Calculated properties

crystal  space group  case  functional  result
Mg2AuO2Cl  R-3m, rhombohedral  -  r²SCAN  shear elastic modulus 35 GPa; Young's modulus of elasticity 94 GPa
MoGa2  Fddd, orthorhombic  (311) surface plane  r²SCAN  surface energy γ 1.6 J m⁻²